Relaxed structures from a DFT study of the reaction O-AlMe(OiPr)* + H2O → O-Al(OH)(OiPr)* + CH4 (co-reactant's ligand exchange; following O-H* + AlMe2(OiPr) → O-AlMe(OiPr)* + CH4; the grafted Al is bonded to two O and one OH of the surface) on hydroxylated monoclinic HfO2(001), with 7.6 bridging OH per nm²

They can include metastable forms, forms that only their symmetry keeps from distorting, and reference structures, such as a clean host or a free molecule. Many lattices were held, and may come from another functional. Learned potentials proposed many of the starting structures, and made any amorphous part.

A slab (1 Al, 3 C, 23 H, 32 Hf and 74 O atoms), relaxed in r2SCAN+rVV10 with the first 36 atoms held:
133
Lattice="10.179 0 0 0 10.3684 0 0 0 27.5" pbc="T T F"
H 3.292 1.962 6
H 8.381 1.962 6.001
H 3.289 7.146 6
H 8.379 7.145 6
O 3.831 1.323 6.473
O 8.92 1.323 6.473
O 3.829 6.508 6.472
O 8.919 6.507 6.472
H 0.565 0.193 6.641
H 5.654 0.192 6.641
H 0.564 5.377 6.64
H 5.653 5.374 6.643
O 4.339 3.886 6.775
O 9.429 3.885 6.775
O 4.34 9.069 6.774
O 9.429 9.069 6.774
O 1.188 0.791 7.1
O 6.277 0.791 7.099
O 1.187 5.975 7.099
O 6.276 5.973 7.1
Hf 2.993 4.966 7.691
Hf 8.083 4.966 7.691
Hf 2.994 10.15 7.691
Hf 8.083 10.15 7.691
Hf 5.069 2.405 7.925
Hf 10.159 2.406 7.924
Hf 5.069 7.59 7.924
Hf 10.158 7.59 7.924
O 1.733 3.438 8.218
O 6.823 3.437 8.218
O 1.733 8.621 8.218
O 6.823 8.621 8.218
O 3.591 1.225 9.029
O 8.681 1.225 9.029
O 3.591 6.409 9.028
O 8.681 6.409 9.028
O 4.034 3.885 9.303
O 9.122 3.887 9.303
O 4.031 9.071 9.311
O 9.125 9.073 9.311
O 0.812 1.646 9.838
O 5.902 1.643 9.825
O 0.811 6.834 9.828
O 5.904 6.829 9.824
Hf 2.467 2.772 10.196
Hf 7.552 2.769 10.191
Hf 2.457 7.964 10.202
Hf 7.553 7.956 10.194
Hf 4.694 5.403 10.647
Hf 9.786 5.402 10.644
Hf 4.696 0.218 10.65
Hf 9.798 0.213 10.664
O 1.296 4.261 10.931
O 6.382 4.256 10.934
O 6.392 9.452 10.932
O 1.305 9.451 10.958
O 3.128 1.325 11.603
O 8.22 1.33 11.602
O 3.123 6.517 11.594
O 8.219 6.511 11.587
O 3.616 3.836 11.856
O 8.703 3.842 11.856
O 3.623 9.034 11.881
O 8.709 9.021 11.875
O 5.461 0.908 12.511
O 0.36 6.083 12.515
O 5.444 6.091 12.507
O 0.351 0.89 12.556
Hf 2.053 4.943 12.8
Hf 7.136 4.958 12.795
Hf 7.137 10.126 12.803
Hf 2.076 10.141 12.856
Hf 4.265 2.376 13.264
Hf 9.359 2.408 13.25
Hf 4.268 7.585 13.264
Hf 9.388 7.575 13.262
O 0.842 3.505 13.603
O 5.93 3.523 13.628
O 0.879 8.681 13.617
O 5.971 8.658 13.581
O 7.817 6.451 14.145
O 2.706 1.296 14.185
O 7.779 1.279 14.183
O 2.695 6.463 14.157
O 3.156 3.942 14.402
O 8.239 3.947 14.411
O 8.276 9.121 14.446
O 3.199 9.137 14.483
O 5.005 1.742 15.204
O 5.016 6.864 15.194
O 10.094 6.935 15.246
O 10.025 1.794 15.261
Hf 1.662 2.743 15.514
Hf 6.73 2.778 15.486
Hf 6.725 7.925 15.496
Hf 1.689 7.95 15.528
Hf 8.864 0.21 15.73
Hf 3.73 5.38 15.755
Hf 8.835 5.404 15.768
Hf 3.796 0.222 15.968
O 0.476 4.4 16.323
O 5.56 4.381 16.33
O 5.583 9.43 16.292
O 0.453 9.605 16.272
H 1.093 10.283 16.633
O 2.216 1.224 16.682
H 1.104 5.031 16.739
O 2.39 6.445 16.699
O 7.497 6.493 16.704
O 7.404 1.218 16.761
H 6.184 4.998 16.769
O 2.939 3.793 16.942
O 7.996 3.8 16.937
O 2.841 8.986 17.034
O 7.93 9.128 17.033
H 3.556 3.183 17.359
H 8.529 3.206 17.471
H 3.348 8.329 17.521
Al 6.42 10.318 17.638
H 8.331 8.596 17.729
O 4.781 0.799 17.839
H 3.292 1.937 18.646
H 5.465 3.159 18.854
C 4.19 1.414 18.997
O 6.904 9.863 19.237
H 2.984 10.071 19.477
C 5.154 2.42 19.6
C 3.694 0.365 19.978
H 6.057 1.932 19.98
H 6.417 10.123 20.016
H 4.679 2.952 20.428
H 4.507 10.123 20.381
H 3.184 0.848 20.816
